Calculated properties

With HSE06 on r2SCAN geometries, we obtain for an In atom (bonded to 4 O; to 5 O without the defect; 2.48 Å from the defect) at an O vacancy holding two H (charge 0; as one H on metal and a hydroxyl; the missing O was bonded to 2 In and 1 Ga; nearest metals Ga at 1.9 Å, In at 2.3 Å, In at 2.5 Å, Zn at 3.2 Å and Zn at 3.8 Å) in a-In–Ga–Zn–O with cation ratio In:Ga:Zn = 5:1:6 (remark: such values missed their lab check, which had only other elements; a learned potential made the glass; it may ionize in a larger cell) a ¹¹⁵In NMR quadrupolar coupling parameter C_Q of -386 MHz.

Calculations on one impact of a neutral 5 eV F atom on a-SiO₂ with F (reconstructed) (incidence ⊥ surface, F 0.56 Å off the incident axis at depth 1.4 Å, Si 0.92 Å off it at depth 2.3 Å, slab T = 0 K, depth from the top host atom (+ below, − above)) with r2SCAN molecular dynamics (remark: one trajectory, not a mean; a learned potential made the glass) yield a kinetic energy (KE) of the substrate atoms at a simulation time of 1.3 fs of 0.00 eV, a kinetic energy (KE) of the substrate atoms at a simulation time of 10.1 fs of 0.01 eV, a kinetic energy (KE) of the substrate atoms at a simulation time of 19 fs of 0.07 eV, a kinetic energy (KE) of the substrate atoms at a simulation time of 23.7 fs of 0.74 eV, a kinetic energy (KE) of the substrate atoms at a simulation time of 37.5 fs of 3.45 eV and a kinetic energy (KE) of the substrate atoms at a simulation time of 58.8 fs of 2.16 eV.

Calculations on the H–Li complex (Hᵢ–Li_{Be}) in wurtzite BeO in #186 (global-minimum configuration found for each charge state) with DD-r2SCAN (remark: the pair may not be bound; not checked against measurements) yield a lowest of the three principal elastic dipole components, charge -2, Fermi level pinned to the VBM (positive = lattice dilation) of 10.4 eV, an elastic dipole tensor, middle principal component, q = -2, EF at VBM, positive if the defect expands the lattice of 22.2 eV and a P1 in the -2 charge state for EF = Ev (elastic dipole principal values ordered P1 ≥ P2 ≥ P3, positive for dilatation of the crystal) of 23.2 eV.

With HSE06, we obtain for Pb on Ti's site in tetragonal BaTiO3 in P4mm (remark: the perfect host is probably unstable at 0 K; spin-orbit coupling matters here, and is left out; the host's gap is unsure) an E(2−/0) - E_VBM of 2.49 eV and an E_CBM - E(2−/0) of 0.86 eV.

With HSE06//r2SCAN+rVV10, we obtain for the reaction O(g) → O(surface) on Ge(111), with one Cl on each top Ge atom, after adsorbing 21.7 O per nm² (1.25 nm² cell) (remark: r2SCAN+rVV10 missed its lab check on metals; a rebuilt layer, which a real surface needn't reach) an avg. reaction energy, zero to current coverage of -5.09 eV.

With r2SCAN+rVV10//rev-vdW-DF2, we obtain for the reaction NiCp2(g) + 10 NH3(g) → Ni(s) + 10 HCN(g) + 15 H2(g) (remark: this method missed its lab check, putting depositions too far uphill) an electronic energy of reaction of 21.79 eV, a reaction Gibbs energy at 200 °C with all gaseous species at partial pressures of 1 bar of 9.39 eV, a reaction Gibbs energy at 300 °C with all gaseous species at partial pressures of 1 bar of 7.53 eV and a reaction Gibbs energy at 400 °C with all gaseous species at partial pressures of 1 bar of 5.62 eV.

Calculations on S on N's site next to interstitial H in BN in F-43m (charge 0) with r2SCAN (remark: such values missed their lab check) yield an average change in nitrogen 1s binding energy from its perfect-crystal value for 3 atoms 1.6 Å from the defect center (initial-state approximation) of -0.31 eV, an average change in nitrogen 1s binding energy from its perfect-crystal value for 3 atoms 3.0 Å from the defect center (initial-state approximation) of -0.20 eV, a ΔEB(N 1s) w.r.t. perfect bulk (initial-state approx., 1 atom, 3.1 Å from defect center) of 0.20 eV and an average change in nitrogen 1s binding energy from its perfect-crystal value for 3 atoms 4.0 Å from the defect center (initial-state approximation) of 0.24 eV.

Calculations on a Ti atom (bonded to 4 Br, and to O of the surface) of intact adsorbed TiBr4 on Si(100)-(2×1), with one OH and one H on each dimer, and every OH on the same side of the row (coverage 0.85 per nm²) with r2SCAN ΔSCF on r2SCAN+rVV10 geometries (remark: its lab check passed, but had no case like this; the surface is metastable, as it has a lower form; its calibration, in a metal, may not carry over; less sure, as electrons probably drifted into a level that the hole pulls down; less sure for a transition metal in a compound) yield a Ti 2p3/2 binding energy (referenced to the vacuum level of the adsorbate-free surface, calibrated to one measured line) of 461.34 eV.

Calculations on H/c-TaN(100) (cubic phase) with 7.8 H atoms nm⁻² adsorbed on the originally clean surface (0.77 nm² surface cell) with r2SCAN+rVV10 (remark: a rebuilt layer, which a real surface needn't reach; r2SCAN+rVV10's magnetism here may be an artefact; the starting surface has a lower form) yield a mean q_Bader(Ta) before modification, lifted surface Ta bonded to 3 added H atoms of 1.66 e, an average Bader atomic charge after the modification, for lifted surface Ta bonded to 3 of the added H of 0.95 e, an average length on the unmodified surface of the back bonds to N that stay intact, for surface Ta later lifted and bonded to 3 added H of 2.325 angstrom and an average length of the intact Ta–N back bonds after surface modification (lifted surface Ta bonded to 3 added H) of 2.145 angstrom.

Calculations on a Cl atom (bonded to Mo, and to 2 Mo of the surface) of intact adsorbed MoOCl4 on Mo(110), with half a layer of O in threefold hollows (2×1) (coverage 0.89 per nm²) with RPBE ΔSCF on r2SCAN+rVV10 geometries (remark: its lab check passed, but had no case like this; partly dissociated, with a bond stretched by over 18%; at best metastable, as a reacted form is lower) yield a BE(Cl 2p3/2) relative to the Fermi edge with single-line experimental calibration of 198.81 eV.

With LDA, we obtain for a parallel bilayer of MgCl2 on GaS midway between AbbA BcA and AbbA CaB stacking (anion positions in capital letters, lowest plane first, strained to remove the lattice mismatch) (remark: not checked against measurements) an interlayer sliding energy relative to the AbbA BcA registry of 10.11 meV per unit cell, a perpendicular distance between facing atomic planes of neighbouring layers of 3.147 angstrom and an electrostatic potential difference (vacuum above minus vacuum below) of 102.3 mV.

With HSE06 at r2SCAN's lattice, we obtain for the vacancy–Be complex (Vac_{As}–Be_{Al}) in B3 AlAs (trigonal C_3v center, charge q = +2) a Be–As separation averaged over 3 neighbours of the defect's beryllium atom (64-site supercell, single-k-point sampling) of 2.211 angstrom.